Relaxed structures from a DFT study of the reaction Al(C2H5)3* → Al(C2H5)2* + C2H5* on Al-terminated RuAl(100) precovered with 2.5 (EtCp) per nm²

They can include metastable forms and reference structures, such as a clean host or a free molecule. Learned potentials proposed many of the starting structures, and made any amorphous part.

A slab (Al72C28H36Ru54), relaxed in rev-vdW-DF2 with the first 72 atoms held:
190
Lattice="12.6974 0 0 0 12.6974 0 0 0 30" pbc="T T F"
Al 0 0 6
Al 4.233 0 6
Al 8.465 0 6
Al 2.116 2.116 6
Al 6.349 2.116 6
Al 10.581 2.116 6
Al 0 4.233 6
Al 4.233 4.233 6
Al 8.465 4.233 6
Al 2.116 6.349 6
Al 6.349 6.349 6
Al 10.581 6.349 6
Al 0 8.465 6
Al 4.233 8.465 6
Al 8.465 8.465 6
Al 2.116 10.581 6
Al 6.349 10.581 6
Al 10.581 10.581 6
Ru 2.116 0 7.496
Ru 6.349 0 7.496
Ru 10.581 0 7.496
Ru 0 2.116 7.496
Ru 4.233 2.116 7.496
Ru 8.465 2.116 7.496
Ru 2.116 4.233 7.496
Ru 6.349 4.233 7.496
Ru 10.581 4.233 7.496
Ru 0 6.349 7.496
Ru 4.233 6.349 7.496
Ru 8.465 6.349 7.496
Ru 2.116 8.465 7.496
Ru 6.349 8.465 7.496
Ru 10.581 8.465 7.496
Ru 0 10.581 7.496
Ru 4.233 10.581 7.496
Ru 8.465 10.581 7.496
Al 0 0 8.993
Al 4.233 0 8.993
Al 8.465 0 8.993
Al 2.116 2.116 8.993
Al 6.349 2.116 8.993
Al 10.581 2.116 8.993
Al 0 4.233 8.993
Al 4.233 4.233 8.993
Al 8.465 4.233 8.993
Al 2.116 6.349 8.993
Al 6.349 6.349 8.993
Al 10.581 6.349 8.993
Al 0 8.465 8.993
Al 4.233 8.465 8.993
Al 8.465 8.465 8.993
Al 2.116 10.581 8.993
Al 6.349 10.581 8.993
Al 10.581 10.581 8.993
Ru 2.116 0 10.489
Ru 6.349 0 10.489
Ru 10.581 0 10.489
Ru 0 2.116 10.489
Ru 4.233 2.116 10.489
Ru 8.465 2.116 10.489
Ru 2.116 4.233 10.489
Ru 6.349 4.233 10.489
Ru 10.581 4.233 10.489
Ru 0 6.349 10.489
Ru 4.233 6.349 10.489
Ru 8.465 6.349 10.489
Ru 2.116 8.465 10.489
Ru 6.349 8.465 10.489
Ru 10.581 8.465 10.489
Ru 0 10.581 10.489
Ru 4.233 10.581 10.489
Ru 8.465 10.581 10.489
Al 4.228 0.008 11.97
Al 12.684 -0.001 11.974
Al 2.129 2.118 11.967
Al 6.335 2.124 11.966
Al 10.575 2.112 11.966
Al 0.001 4.239 11.964
Al 4.234 4.21 11.971
Al 8.461 4.245 11.971
Al 6.378 6.342 11.988
Al 10.579 6.327 11.977
Al 2.099 6.352 11.973
Al 0.025 8.466 11.976
Al 4.23 8.486 11.973
Al 8.438 8.459 11.966
Al 2.121 10.573 11.966
Al 6.345 10.573 11.962
Al 10.581 10.604 11.966
Al 8.484 12.694 11.969
Ru 4.228 6.347 13.409
Ru 10.576 8.46 13.401
Ru 2.093 0.009 13.504
Ru 6.37 0.021 13.479
Ru 0.002 2.101 13.491
Ru 8.443 2.097 13.501
Ru 2.141 4.231 13.513
Ru 6.318 4.211 13.526
Ru 10.583 4.267 13.534
Ru 0.023 6.38 13.524
Ru 6.353 8.447 13.542
Ru 4.229 10.57 13.538
Ru 8.485 10.577 13.499
Ru 12.681 10.581 13.486
Ru 4.242 2.145 13.581
Ru 8.464 6.385 13.571
Ru 2.111 8.451 13.561
Ru 10.582 12.664 13.58
Al 10.575 2.121 14.723
Al 0.025 4.248 14.742
Al 8.438 4.24 14.741
Al 6.37 10.601 14.747
Al 4.236 0 14.75
Al 2.097 2.099 14.833
Al 2.084 10.601 14.785
Al 6.364 2.085 14.932
Al 4.244 8.417 14.872
Al 8.502 8.5 14.909
Al 8.454 12.669 14.908
Al 4.223 4.284 15.007
Al 2.168 6.332 14.973
Al 6.289 6.312 14.958
Al 10.623 6.425 14.956
Al 12.657 8.493 14.973
Al 10.596 10.507 14.952
Al 0.008 12.674 14.953
C 4.201 5.197 16.842
C 11.755 8.512 16.818
C 10.682 9.659 16.843
C 2.966 6.133 16.94
C 5.423 6.158 16.862
C 10.93 7.211 16.952
C 0.05 0.08 17.112
H 9.974 2.048 17.081
C 4.863 7.476 17.233
H 1.813 8.762 17.192
C 9.397 8.956 17.172
C 7.97 1.317 17.344
C 6.573 1.605 17.309
H 0.231 2.322 17.343
H 8.451 5.801 17.329
C 3.486 7.446 17.343
C 8.13 12.603 17.264
H 11.67 12.64 17.255
C 5.881 0.346 17.396
C 0.707 1.341 17.387
H 8.758 3.312 17.366
C 9.608 7.597 17.384
H 6.599 10.948 17.436
C 6.816 12.018 17.366
H 4.801 0.223 17.459
H 2.124 5.752 17.542
H 6.221 5.809 17.533
H 11.406 6.37 17.479
H 5.465 8.344 17.521
H 0.793 10.688 17.497
C 1.006 11.757 17.482
H 9.067 12.079 17.471
H 3.836 2.23 17.568
H 6.148 2.579 17.572
H 8.507 9.47 17.55
H 10.921 10.434 17.596
C 9.056 2.289 17.663
H 4.243 4.511 17.706
H 12.435 8.61 17.682
C 2.013 1.102 17.816
C 2.651 8.564 17.884
H 3.257 9.486 17.93
C 2.192 12.374 17.861
C 8.623 6.663 18.005
H 7.655 7.173 18.12
H 2.478 3.138 18.204
H 3.096 11.854 18.18
C 2.982 2.159 18.265
C 9.426 2.272 19.154
H 1.421 7.368 19.241
H 10.037 5.58 19.279
C 2.081 8.248 19.274
H 10.236 2.988 19.361
C 9.099 6.145 19.37
H 9.765 1.271 19.458
C 3.508 1.938 19.687
H 1.495 9.098 19.653
H 4.062 0.991 19.769
H 8.558 2.541 19.773
H 8.342 5.481 19.814
H 4.191 2.75 19.981
H 2.89 8.039 19.991
H 9.274 6.979 20.066
H 2.678 1.906 20.408
